Task: estimate the the study of adsorption in HSE06+D4 (starting from r2SCAN+rVV10's structures) result for a (010)-oriented surface of Pt₂SiP₂Se (space group Pca2₁, orthorhombic) (slab: large).
Answer: adsorption energy of NH3 by HSE06+D4 -1.44 eV

Q: What does the study of adsorption in HSE06+D4 (starting from r2SCAN's structures) give for a (001)-oriented surface of monoclinic tungsten(VI) oxide (space group P2₁/c, monoclinic)?
A: The adsorption energy of NH3 by HSE06+D4 is -1.42 eV.

Q: What does the study of adsorption in HSE06+D4 (starting from r2SCAN's structures) give for a (100)-oriented surface of AgFeS₂ (silver iron sulfide) (space group Pna2₁, orthorhombic) (slab: large)?
A: The adsorption energy of NH3 by HSE06+D4 is -1.51 eV.

Q: What does the study of adsorption in HSE06+D4 (starting from r2SCAN's structures) give for the (001) surface of NiPtO3 (space group P21/c)?
A: The adsorption energy of NH3 by HSE06+D4 is -2.59 eV.

Q: What does the study of adsorption in HSE06+D4 (starting from r2SCAN's structures) give for a (100)-oriented surface of β-ferric molybdate (slab: large)?
A: The adsorption energy of NH3 by HSE06+D4 is -1.28 eV.

Q: What does the study of adsorption in HSE06+D4 (starting from r2SCAN's structures) give for the (100) surface of FeGaO3 (space group C2/m) (slab: large)?
A: The adsorption energy of NH3 by HSE06+D4 is -0.83 eV.

Q: What does the study of adsorption in HSE06+D4 (starting from r2SCAN's structures) give for the (201) surface of NiMn7O16 (space group P2/m)?
A: The adsorption energy of NH3 by HSE06+D4 is -1.80 eV.

Task: estimate the the study of adsorption in HSE06+D4 (starting from r2SCAN's structures) result for a (0001)-oriented surface of KNb₈O₁₄ (space group P-3m1, trigonal).
Answer: adsorption energy of NH3 by HSE06+D4 -1.34 eV